Computed values

TASK on r2SCAN+rVV10 geometries predicts that 2H-MoS2 (P63/mmc) with Ti on 2% of the Mo sites (3.7×10²⁰ cm⁻³) (bulk layered crystal, periodic array of neutral dopants, at the undoped r2SCAN+rVV10 lattice, no spin-orbit coupling) (remark: not checked against measurements; its carriers just fill a band of the ordered array, and might be free in a random alloy) has an energy of the conduction valley at K relative to the valley between Γ and K (undoped host) of -0.072 eV and a change on doping in the energy of the conduction valley at K relative to the valley between Γ and K of 0.003 eV.